Calculated properties

A Sb_Te center in PtTe (space group R-3m) (doped with 25% antimony) was studied in rev-vdW-DF2, where its DOS within ~0.4 eV of EF equals 0.525 states/eV per atom.
Within revPBE, the PtIrSi2 (100) surface (space group Pmn2_1) (3.5 Å slab) is found to have a DOS within ~0.4 eV of EF of 0.590 states/eV per atom.
Co6NiPdSi8 (space group R3) was studied in DFT-LDA, where its DOS within ~0.4 eV of EF equals 0.353 states/eV per atom and its ΔH_mix relative to Co3NiSi4 (R3) and Co3PdSi4 (R3) equals 1.188 meV/atom.
Within GGA-PBEsol, Al2Cu (space group P-3m1) is found to have a DOS within ~0.4 eV of EF of 0.266 states/eV per atom.
Within GGA-PBE, a F_O center (next to 2 Mn) in Ba2MnFeO6 (space group P4/mmm) (doped with 16.7% fluorine) is found to have a DOS within ~0.4 eV of EF of 0.244 states/eV per atom, a spin polarization ratio near the Fermi energy of 8.74 %, a net spin magnetization integrated over the cell of 7.555 μB and a maximum local spin moment of 3.002 μB.
Within GGA-PBE, a neutral Ti-on-Nb antisite in TiNbMoSi6 (space group P2) (36-atom cell) is found to have a DOS within ~0.4 eV of EF of 0.320 states/eV per atom.
A neutral V_Fe center in FeCo6Pt (space group P4/mmm) (calculated in a cell of 32 atoms) was studied in GGA-PBEsol, where its DOS within ~0.4 eV of EF equals 1.235 states/eV per atom, its spin polarization ratio near the Fermi energy equals -56.06 %, its net spin magnetization integrated over the cell equals 48.63 μB and its maximum local spin moment equals 2.489 μB.
Within GGA-PBE, LaZn3Si2 (space group P6/mmm) is found to have a DOS within ~0.4 eV of EF of 0.429 states/eV per atom.
Within optB88-vdW, a P_S center (site 4 of 4) in Mo3NbS8 (space group P-6m2) (doped with 4.17% phosphorus) (remark: doubtful) is found to have a DOS within ~0.4 eV of EF of 0.269 states/eV per atom.
Within GGA-PBEsol, a Cl_O center (site 2 of 6) in CuZnO2 (space group P3m1) (site fraction 1/18) is found to have a DOS within ~0.4 eV of EF of 0.625 states/eV per atom.
An Ag_Cu center in SnCuPF (space group P4/mmm) (doped with 25% silver) was studied in r2SCAN meta-GGA, where its DOS within ~0.4 eV of EF equals 0.147 states/eV per atom.
Within GGA-PBEsol, a neutral V_C center (site 2 of 2) in Zr5Al2C3 (space group R-3m) (calculated in a cell of 30 atoms) is found to have a DOS within ~0.4 eV of EF of 0.441 states/eV per atom.
Within PW91, a Ga_Si center in SnGeSi (space group P-3m1) (site fraction 1/8) is found to have a DOS within ~0.4 eV of EF of 0.131 states/eV per atom.
WMo2ReS8 (space group Pmm2) was studied in DFT-LDA (remark: doubtful: the cell's symmetry or starting geometry may have kept it from a lower structure), where its DOS within ~0.4 eV of EF equals 0.236 states/eV per atom.
Within TPSS, a N_Ge center in Si4GeC3 (space group P-43m) (doped with 25% nitrogen) is found to have a DOS within ~0.4 eV of EF of 0.049 states/eV per atom.
A neutral Ni_Si center (6-fold site) in PdNiSi2 (space group P2_1/m) (calculated in a cell of 32 atoms) was studied in GGA-PBE, where its DOS within ~0.4 eV of EF equals 0.391 states/eV per atom.
Within r2SCAN meta-GGA, a neutral Au vacancy in B2 AuZn (space group Pm-3m) (32-atom cell) is found to have a DOS within ~0.4 eV of EF of 0.238 states/eV per atom.
Within GGA-PBE, PdPtCd4MgZn (space group Fmm2) is found to have a DOS within ~0.4 eV of EF of 0.366 states/eV per atom and a ΔH_mix relative to PdPtCd4Zn2 (Pmm2) and PdPtCd4Mg2 (Pmm2) of -2.753 meV/atom.
dinickel boride (space group I4/mcm) was studied in r2SCAN meta-GGA, where its DOS within ~0.4 eV of EF equals 0.601 states/eV per atom.
A F_B center in Ti2ReB2 (space group P4/mbm) (doped with 12.5% fluorine) was studied in r2SCAN meta-GGA, where its DOS within ~0.4 eV of EF equals 0.339 states/eV per atom.
A Sb_Al center in antiperovskite La3AlC (site fraction 1/8) was studied in GGA-PBE, where its DOS within ~0.4 eV of EF equals 0.718 states/eV per atom.
Bi substituting for Te (next to 3 Nb) in NbWS2Te2 (space group P3m1) (12.5% Bi) was studied in DFT-LDA, where its DOS within ~0.4 eV of EF equals 0.405 states/eV per atom.
A neutral Se_i center in Ir3Te4Se4 (space group P-1) (calculated in a cell of 33 atoms) was studied in GGA-PBEsol, where its DOS within ~0.4 eV of EF equals 0.445 states/eV per atom.
Au substituting for Al in TaAl3 (space group Pm-3m) (1 in 24) was studied in DFT-LDA, where its DOS within ~0.4 eV of EF equals 0.567 states/eV per atom.
TaTi5C4Si2 (space group P3m1) was studied in RPBE, where its DOS within ~0.4 eV of EF equals 0.307 states/eV per atom.
Within GGA-PBE, a P_C center (next to 3 Si and 1 Ta) in TaSiC2 (space group P3m1) (doped with 25% phosphorus) (remark: doubtful: the average over energy may be far from the value at the Fermi level itself, and can even change the other way) is found to have a DOS within ~0.4 eV of EF of 0.311 states/eV per atom.
Hg3SI (space group Pm-3m) was studied in r2SCAN meta-GGA (remark: doubtful), where its DOS within ~0.4 eV of EF equals 0.306 states/eV per atom.
A N_C center in Ca2Y2CAs2 (space group P-6m2) (site fraction 1/4) was studied in GGA-PBEsol (remark: doubtful: the average over energy may be far from the value at the Fermi level itself, and can even change the other way), where its DOS within ~0.4 eV of EF equals 0.179 states/eV per atom.
IrCu3Al8 (space group C222) was studied in r2SCAN meta-GGA, where its DOS within ~0.4 eV of EF equals 0.345 states/eV per atom.
Within DFT-LDA, In substituting for Sn in Hf2CSn MAX phase (space group P63/mmc) (1 in 8) is found to have a DOS within ~0.4 eV of EF of 0.348 states/eV per atom.
An As_Ge center (next to 5 Ge, 3 Nb and 2 Ta) in Ta2NbGe6 (space group C222) (site fraction 1/24) was studied in r2SCAN meta-GGA, where its DOS within ~0.4 eV of EF equals 0.314 states/eV per atom.
A Te_As center in MgCuAs (space group P4/nmm) (site fraction 1/8) was studied in GGA-PBEsol, where its DOS within ~0.4 eV of EF equals 0.140 states/eV per atom.